DFT results

the gas-phase dissociative ionization e⁻ + GeMe2Br2 → GeMeBr2⁺ + CH3 + 2 e⁻ was studied in r²SCAN-D4//ωB97X-D3(BJ) (remark: not checked against measurements), where its 0 K thermochemical threshold energy equals 10.55 eV.

gas-phase negative ion formation via e⁻ + MoCl3Br2 → MoCl3Br⁻ + Br was studied in r²SCAN-D4//ωB97X-D3(BJ) (remark: not checked against measurements), where its 0 K thermochemical threshold energy equals -1.07 eV.

Within PBE0-D3(BJ)//ωB97X-D3(BJ), the CF3 + I⁻ channel of DEA to gaseous CF3I (remark: not checked against measurements) is found to have a 0 K thermochemical threshold energy of -0.75 eV.

Within r²SCAN-D4//ωB97X-D3(BJ), the gas-phase dissociative electron attachment e⁻ + Hf(EtCp)(NMe2)2 → Hf(NMe2)2 + EtCp⁻ (remark: not checked against measurements) is found to have a 0 K thermochemical threshold energy of 2.78 eV.

Within CCSD(T)//ωB97X-D3(BJ), the gas-phase DEA channel MgCl(SH) + e⁻ → MgCl + SH⁻ (remark: not checked against measurements) is found to have a 0 K thermochemical threshold energy of 1.30 eV.

the dissociative (e,2e) reaction of gas-phase TaClBr leading to neutral TaBr and the Cl⁺ ion was studied in r²SCAN-D4//ωB97X-D3(BJ) (remark: not checked against measurements; includes a large, rough spin-orbit shift; a ground state's spin is unsure), where its 0 K thermochemical threshold energy equals 18.50 eV.

the gas-phase dissociative electron attachment e⁻ + VI3 → VI2 + I⁻ was studied in r²SCAN-D4//ωB97X-D3(BJ) (remark: not checked against measurements), where its 0 K thermochemical threshold energy equals -0.65 eV.

the gas-phase dissociative ionization e⁻ + GaMe2(NMe3) → GaMe(NMe3) + CH3⁺ + 2 e⁻ was studied in r²SCAN-D4//ωB97X-D3(BJ) (remark: not checked against measurements), where its 0 K thermochemical threshold energy equals 11.84 eV.